Calculated properties

According to VASP (PBEsol), niobium-doped WS₂ with a dopant concentration of 10^19.5 cm⁻³, annealed at 425 °C after growth at 1000 °C, an anion share of 0.75 and a hydrogen partial pressure of 10^−3.5 bar (remark: hydrogen from H2 or its compound with the anion, whichever gives it the lower chemical potential; in holes, at the solubility limit) has a log10 of the doping limit in cm⁻³ of 20.84.

At the DFT code (r2SCAN) level, 10^18.6 cm⁻³ Na-doped SnS from growth at 400 °C and anion share 1 (remark: in holes, at the solubility limit) shows a log10 of the doping limit in cm⁻³ of 20.31.

According to our DFT code (r2SCAN), Si with 23% Ge, doped with 10^19 cm⁻³ Zn, grown at 700 °C (remark: in holes, at the solubility limit) has a log10 of the doping limit in cm⁻³ of 15.38.

At the VASP (PBEsol with hybrid band edges) level, 35% AlAs-alloyed GaAs:Be (N_Be = 10^19.83 cm⁻³, T_growth = 875 °C, anion share = 0.6) (remark: in holes, at the solubility limit) shows a log10 of the doping limit in cm⁻³ of 19.55.

At the VASP (PBEsol) level, Si:B ([B] = 10^19.8 cm⁻³) grown at 1200 °C (remark: in holes, at the solubility limit) shows a log10 of the doping limit in cm⁻³ of 20.22.

According to our DFT code (r2SCAN), sodium-doped SnO with a dopant concentration of 10^18.85 cm⁻³, annealed at 275 °C after growth at 295 °C, an anion share of 1 and a hydrogen partial pressure of 10^−2.5 bar (remark: hydrogen from H2 or its compound with the anion, whichever gives it the lower chemical potential; in holes, at the solubility limit) has a log10 of the doping limit in cm⁻³ of 19.42.

According to VASP (PBEsol with hybrid band edges), AlAs:Cd,Te with 20% GaAs ([Cd] = 10^19 cm⁻³, [Te] = 10^18.7 cm⁻³, growth temperature 900 °C, anion share 0.85) (remark: in holes, at the solubility limit) has a log10 of the doping limit in cm⁻³ of 17.94.

According to HSE (25% exact exchange in Si, 33% in Ge) defect energies with mass action, Ge:Ga ([Ga] = 10^20 cm⁻³) grown at 900 °C (remark: in holes, at the solubility limit) has a log10 of the doping limit in cm⁻³ of 20.72.

At the HSE (33% exact exchange) defect energies in mass action level, 10^20.6 cm⁻³ Zn-doped GaSb from growth at 700 °C and anion share 0.73 (remark: in holes, at the solubility limit) shows a log10 of the doping limit in cm⁻³ of 20.54.

At the VASP (PBEsol) level, Si, doped with 10^18.7 cm⁻³ Ga, grown at 1200 °C (remark: in holes, at the solubility limit) shows a log10 of the doping limit in cm⁻³ of 20.35.

At the VASP (PBEsol with hybrid band edges) level, 10^17.6 cm⁻³ Be-doped GaSe from growth at 800 °C and anion share 0.75 (remark: in holes, at the solubility limit) shows a log10 of the doping limit in cm⁻³ of 13.43.

According to VASP (PBEsol), 10^20.18 cm⁻³ Zn-doped GaSb from growth at 700 °C and anion share 0.6 (remark: in holes, at the solubility limit) has a log10 of the doping limit in cm⁻³ of 20.72.

According to our DFT code (r2SCAN), WSe2, doped with 10^17.5 cm⁻³ As, grown at 1025 °C with anion share 0.12 (remark: in holes, at the solubility limit) has a log10 of the doping limit in cm⁻³ of 20.10.

At the DFT code (r2SCAN) level, a solid solution of 40 mol% AlSb in GaSb, Zn-doped at a level of 10^19.35 cm⁻³, grown under hydrogen (10^−4 bar, 695 °C, anion share 0.75) and thermally annealed at 350 °C (remark: in holes, at the solubility limit) shows a log10 of the doping limit in cm⁻³ of 20.73.

At the HSE (33% exact exchange) defect energies in mass action level, 6% AlAs-alloyed GaAs:Zn (N_Zn = 10^19 cm⁻³, T_growth = 900 °C, anion share = 0.66) (remark: in holes, at the solubility limit) shows a log10 of the doping limit in cm⁻³ of 20.14.

According to VASP (PBEsol), MoSe2, doped with 10^20.7 cm⁻³ Nb, grown at 900 °C with anion share 0.65 (remark: in holes, at the solubility limit) has a log10 of the doping limit in cm⁻³ of 21.04.

According to our DFT code (r2SCAN), 10^19.55 cm⁻³ B-doped Si–5 at.% Ge grown at a temperature of 575 °C (remark: in holes, at the solubility limit) has a log10 of the doping limit in cm⁻³ of 18.59.

According to our DFT code (r2SCAN), 4H-SiC with aluminum doping of 10^18.4 cm⁻³ for a growth temperature of 1650 °C and an anion share of 1 (remark: in holes, at the solubility limit) has a log10 of the doping limit in cm⁻³ of 19.62.

At the HSE (33% exact exchange) defect and phase energies with PBEsol corrections in mass action level, GaAs, doped with 10^15.5 cm⁻³ Be and 10^18.2 cm⁻³ N, grown at 600 °C with anion share 0.5 (remark: in holes, at the solubility limit) shows a log10 of the doping limit in cm⁻³ of 10.35.

At the VASP (PBEsol with hybrid band edges) level, 10^18.85 cm⁻³ Na-doped SnSe from growth at 460 °C and anion share 1 (remark: in holes, at the solubility limit) shows a log10 of the doping limit in cm⁻³ of 19.95.

According to our DFT code (r2SCAN), CuGaS₂ with 10^16.5 magnesium dopant atoms per cubic centimetre, synthesized at 925 °C with the anion share set to 1 and the copper share to 1 (remark: in holes, at the solubility limit) has a log10 of the doping limit in cm⁻³ of 21.03.

According to our DFT code (r2SCAN), cubic BN, doped with 10^19.2 cm⁻³ Be, grown at 1400 °C with anion share 1 and 10^−3.5 bar of hydrogen, annealed at 575 °C (remark: hydrogen from H2 or its compound with the anion, whichever gives it the lower chemical potential; in holes, at the solubility limit) has a log10 of the doping limit in cm⁻³ of 18.65.

According to HSE (33% exact exchange) defect energies in mass action, GaAs with 50% GaSb, doped with 10^18.17 cm⁻³ Zn, grown at 430 °C with anion share 0.6 and 10^−1 bar of hydrogen, annealed at 400 °C (remark: in holes, at the solubility limit) has a log10 of the doping limit in cm⁻³ of 19.84.

At the VASP (PBEsol with hybrid band edges) level, 4H-SiC, doped with 10^20.15 cm⁻³ Ga, grown at 1600 °C with anion share 1 (remark: in holes, at the solubility limit) shows a log10 of the doping limit in cm⁻³ of 15.26.

At the DFT code (r2SCAN) level, 10^20.55 cm⁻³ Zn-doped GaAs from growth at 900 °C and anion share 0.7 (remark: in holes, at the solubility limit) shows a log10 of the doping limit in cm⁻³ of 20.75.

According to HSE06 defect energies in mass action, a solid solution of 50 mol% WS₂ in MoS₂, Nb-doped at a level of 10^20.63 cm⁻³, grown under hydrogen (10^−3.5 bar, 900 °C, anion share 0.85) and thermally annealed at 425 °C (remark: hydrogen from H2 or its compound with the anion, whichever gives it the lower chemical potential; in holes, at the solubility limit) has a log10 of the doping limit in cm⁻³ of 20.52.

According to VASP (PBEsol), 10^20.6 cm⁻³ Ta-doped WSe₂ from growth at 600 °C and anion share 0.3 (remark: in holes, at the solubility limit) has a log10 of the doping limit in cm⁻³ of 20.88.

At the VASP (PBEsol) level, 10^19 cm⁻³ Be-doped BAs from growth at 900 °C and anion share 0.5 (remark: in holes, at the solubility limit) shows a log10 of the doping limit in cm⁻³ of 19.87.

At the DFT code (r2SCAN) level, CuInSe₂ with 10^18 zinc dopant atoms per cubic centimetre, synthesized at 600 °C with the anion share set to 0.4 and the copper share to 0.8 (remark: in holes, at the solubility limit) shows a log10 of the doping limit in cm⁻³ of 20.69.

At the VASP (PBEsol with hybrid band edges) level, beryllium-doped GaSb with a dopant concentration of 10^19.75 cm⁻³, annealed at 550 °C after growth at 700 °C, an anion share of 0.95 and a hydrogen partial pressure of 10^−0.5 bar (remark: in holes, at the solubility limit) shows a log10 of the doping limit in cm⁻³ of 20.11.

At the DFT code (r2SCAN) level, zinc-doped GaAs with a dopant concentration of 10^19.3 cm⁻³, annealed at 400 °C after growth at 500 °C, an anion share of 0.2 and a hydrogen partial pressure of 10^−1 bar (remark: in holes, at the solubility limit) shows a log10 of the doping limit in cm⁻³ of 19.62.

According to VASP (PBEsol with hybrid band edges), aluminum-doped 4H-SiC with a doping concentration of 10^17 cm⁻³, annealed at 1200 °C after growth at 1400 °C, an anion share of 1 and a hydrogen pressure of 10^−1 bar (remark: hydrogen from H2 or its compound with the anion, whichever gives it the lower chemical potential; in holes, at the solubility limit) has a log10 of the doping limit in cm⁻³ of 16.64.